Computed values

product complex (PC) for the silylation HfF4(g) + Si2Cl6(g) → Hf(SiCl3)F3(g) + SiCl3F(g), singlet / ωB97X-D3(BJ) / Hf-F distance (bond that the reaction breaks): 2.42 Å / Hf-F Mayer bond order (bond that the reaction breaks): 0.15 / Si-Si distance (bond that the reaction breaks): 4.22 Å / Si-Si Mayer bond order (bond that the reaction breaks): 0.00 / Hf-Si distance (bond that the reaction forms): 2.71 Å / Hf-Si Mayer bond order (bond that the reaction forms): 0.66
hydroxylated tetragonal SrTiO3(001) surface with SrO termination in reconstructed form, carrying OH that bridge two Sr and lattice OH, after 3.3 HCl per nm² have adsorbed, 1.21 nm² cell / rev-vdW-DF2//r²SCAN+rVV10 (remark: a rebuilt layer, which a real surface needn't reach) / shift of the vacuum level from the unmodified surface (against the potential deep in the slab): 1.39 eV
aqueous-phase attack of the H2F3⁻ ion that cleaves the Si–N bond of Si(NHSiH3)F2-NHSiH3 (a cluster representing silicon nitride), 3 further explicit waters, etchant at 1 mol/L, associative path / ωB97M-V/SMD//B3LYP-D4 (remark: this method missed its lab check; in ωB97M-V/SMD it lies below a neighboring minimum, so is no barrier from that side) / Gibbs energy of the fourth transition state relative to the separated reactants (2 H transfers, 25 °C): -33.5 kJ/mol
gas-phase dissociation SiCl2(OtBu) → SiCl(OtBu) + Cl / CCSD(T)//ωB97X-D3(BJ) (remark: not checked against measurements) / bond dissociation energy at 0 K: 2.69 eV
Ta2AlC (space group P63/mmc), Re migration by the interstitial mechanism / DFT-r2SCAN / magnetic moment of Re (at the transition state): 0 μB / relaxation volume (at the transition state): 16.2 Å³ / shortest Re-Al distance (at the transition state): 2.27 Å / shortest Re-Ta distance (at the transition state): 2.75 Å
precursor complex in the gas-phase ligand metathesis of SiF2(CH3)2 with Al(CH3)3 giving SiF(CH3)3 and Al(CH3)2F, singlet / PW6B95-D3(BJ)//ωB97X-D3(BJ) (remark: not checked against measurements) / enthalpy at 298 K relative to the separated reactants: -41.9 kJ/mol
HfSiO4 (space group I41/amd), F on O's site next to interstitial H, charge +1, spin 1/2, about C1 symmetry, nucleus: Hf with 8 O at 2.11 to 2.27 Å, 4.11 Å from the atom with the most spin / DD-PBE0 on HSE06 geometries (remark: this charge is never the stable one; the isotropic part lacks core polarization) / isotropic ¹⁷⁷Hf hyperfine coupling a: 7.58 MHz / axial ¹⁷⁷Hf hyperfine coupling b (A∥ = a + 2b): 0.84 MHz
amorphous In-Zn mixed oxide with a molar In-to-Zn ratio of 2:1, O atom (bonded to 3 In and 1 Zn; 3.72 Å from the defect) at interstitial H (charge -1; as a hydroxyl; nearest metals In at 2.4 Å, In at 2.5 Å, Zn at 2.6 Å, In at 2.7 Å and In at 2.8 Å) / LAK on r²SCAN geometries (remark: such values missed their lab check; a learned potential made the glass; it may ionize in a larger cell; metals trap two of the electrons, and in HSE06 such forms are almost never as stable as charge +1; includes a lasting rearrangement of the glass) / quadrupole coupling C_Q of ¹⁷O: 2.54 MHz
α-cristobalite SiO2(101) slab with a surface F density of 4.9 atoms/nm², surface Si atom (bonded to F and 3 O, and to N of the adsorbate; 1.2 Å below the adsorbate-free surface's top heavy atom) beside intact adsorbed SiMe2(NMe2)2, coverage 0.61 per nm² / r²SCAN on r²SCAN+rVV10 geometries / Bader charge of Si (ground state): 3.23 e / Bader charge of Si (with the core hole, counting its charge): 3.35 e
wurtzite AlN, substitutional Re impurity at the Al site, net spin 5 μB at charge -1 and 4 μB at charge -2, in a metastable form at charge -2 / HISS + one-dimensional multiphonon theory with HSE06 coupling (remark: the carrier changes its orbital on the way; from an extrapolated curve; such values missed their lab check badly, and real capture can be far faster) / direct multiphonon capture cross-section at 300 K (electron capture at charge -1): 7.3e-18 cm²
reaction Ru(acac)3(g) + 3 Al(C2H5)3(g) → RuAl(s) + 2 Al(C2H5)2(acac)(g) + 3/4 CHCCCH(g) + 5 C2H4(g) + 2 CO(g) + 21/4 H2(g), acac: acetylacetonate / RPBE//rev-vdW-DF2 (remark: this method missed its lab check, putting depositions too far uphill) / electronic reaction energy: 3.65 eV / reaction free energy with each gas at 1 bar (200 °C): -4.87 eV / reaction free energy with each gas at 1 bar (300 °C): -6.34 eV / reaction free energy with each gas at 1 bar (400 °C): -7.81 eV
RuSi (space group Pm-3m), Ga diffusion via vacancies, on Ru's site, paired with a vacancy of Ru, rich limits set by the pure elements or spontaneous vacancies, ignoring other compounds / RPBE on r²SCAN geometries (remark: the same calculation in r2SCAN missed its lab check; may not be converged with the cell's size; diffusion in real samples may be far faster) / activation energy of diffusion with equilibrium vacancies (Ru-rich): 4.12 eV / activation energy of diffusion with equilibrium vacancies (Si-rich): 3.65 eV
ordered AlSb0.5As0.5 (space group P-4m2), substitutional Na impurity at the Al site, an ordered alloy / DFT-HSE06 (remark: spin-orbit coupling matters here, and is left out; may be too deep) / transition level above valence band (0/-1): 0.28 eV / transition level below conduction band (0/-1): 1.06 eV / transition level above valence band (-1/-2): 0.86 eV / transition level below conduction band (-1/-2): 0.49 eV
Bi substituting for Ni in amorphous Ni50Zr50, mean over sites / DFT-r2SCAN (remark: not checked against measurements; a learned potential made the glass; only 1 site gave a value; sites were chosen for an easy hop of the host's atom) / binding energy to a neighbouring Ni vacancy (positive if they attract): 0.31 eV / barrier to hop into a neighbouring Ni vacancy: 0.37 eV
in-layer H interstitial in free-standing GaSe monolayer / dielectric-dependent range-separated hybrid r²SCAN (remark: one charge is never the lowest in HSE06 (negative U); such values missed their lab check) / transition level above valence band (+1/0): 2.30 eV / transition level below conduction band (+1/0): 1.44 eV / transition level relative to the vacuum level (+1/0): -4.50 eV / transition level above valence band (0/-1): 1.78 eV / transition level below conduction band (0/-1): 1.96 eV / transition level relative to the vacuum level (0/-1): -5.02 eV
H elimination from adsorbed cyclo[CCHCHCHCH] to adsorbed cyclo[CCCHCHCH] plus adsorbed H on the Al-terminated Ni2Al3(10-11) surface / harmonic transition-state theory on RPBE//rev-vdW-DF2 (remark: the barrier may be far too high, as the path may not begin at the reactant's lowest pose) / log10 of the forward rate constant in s⁻¹ (200 °C): -1.7 / log10 of the forward rate constant in s⁻¹ (300 °C): 0.9 / log10 of the forward rate constant in s⁻¹ (400 °C): 2.7 / log10 of the backward rate constant in s⁻¹ (300 °C, per site at unit coverages): -2.2
thermal ALD of Cu on Cu(111) from Cu(hfac)(cod), then NH3, then H2, doses: 10 Pa for 2 s then 100 Pa for 10 s then 100 Pa for 10 s, with 5 s purges, cod: 1,5-cyclooctadiene, hfac: hexafluoroacetylacetonate / a mean-field microkinetic model on rev-vdW-DF2 (worse than guessing on published processes) (remark: this model missed its lab check; the precursor already loosens a ligand as it lands; the model has no sink for the precursor's carbon, so any that stays limits growth; the precursor may go on decomposing, so the real window may end far lower; the window has gaps) / lowest temperature of the ALD window (scanned from 50 to 400 °C): 50 °C
adsorbate-free GaSb(110), reaction In (adatom) + Ga (top layer) → In (top layer) + Ga (adatom) (incorporation of an adatom), 1.58 nm² cell / rev-vdW-DF2//r²SCAN+rVV10 (remark: not checked against measurements; includes a rearrangement of the surface) / incorporation energy (negative if favourable): 0.28 eV
HfO2 (space group Pca21), Ta on Hf's site next to Zr on Hf's site, charge 0, spin 1/2, about C1 symmetry / PBEsol on HSE06 geometries (remark: the electron may be partly the host's own) / net spin on all the Hf atoms: 0.10 electrons / net spin on all the O atoms: 0.26 electrons / net spin on all the Ta atoms: 0.58 electrons / net spin on all the Zr atoms: 0.05 electrons
ZnInGaO4 (space group R3m), substitutional Sb impurity at the Ga site, ordered model, charge +2, no free-carrier scattering, 1e20 defects/cm³ / r²SCAN + T-matrix and Boltzmann transport (remark: this method missed its lab check on dopants that give free carriers; the defect's scattering is probably a little low; the real, disordered material conducts heat much less well) / mean phonon-defect scattering rate (1.5 THz): 1.3 ns⁻¹
wurtzite GaN, complex formed by a substitutional Be impurity at the Ga site and a Ga vacancy, net spin 2 μB at charge +2 and 1 μB at charge +1 / DD-r²SCAN (remark: the same atoms are lower as another defect; such values missed their lab check) / emission width at 0 K (electron capture at charge +2): 0.43 eV
a Ge dangling bond (backed by three O) near the interface of GeO2 on Ge(001), 3.7 Å into the amorphous GeO2 from interface 2, total charge 0, reaction: Ge-H + NH3 → Ge-NH2 + H2 / DFT-r2SCAN (remark: one path at one site in one model; the bonds that change differ from those named; more than one step, with one saddle converged; the products have a lower arrangement; not checked against measurements) / reverse barrier: 0.98 eV
bixbyite In2O3 (space group Ia-3), substitutional Si impurity at the O site, charge +4, Si relaxed off the site, like an interstitial beside a vacancy, no free-carrier scattering, 1e20 defects/cm³ / r²SCAN + T-matrix and Boltzmann transport (remark: this method missed its lab check on dopants that give free carriers; the defect's scattering is probably a little low) / lattice thermal conductivity at 300 K (free paths limited by boundaries to 20 nm): 2.59 W/(m K) / lattice thermal conductivity at 300 K (free paths limited by boundaries to 100 nm): 3.35 W/(m K) / lattice thermal conductivity at 300 K (free paths limited by boundaries to 1000 nm): 4.72 W/(m K)
hexagonal GeO2, complex formed by a substitutional Al impurity at the Ge site and a substitutional N impurity at the O site, in its lowest form at each charge / DD-r²SCAN (remark: the pair may not be bound; not checked against measurements) / transition level above valence band (0/-1): 4.32 eV / pressure coefficient of the transition level's height above the valence band (0/-1): -28 meV/GPa / pressure coefficient of the transition level's depth below the conduction band (0/-1): 76 meV/GPa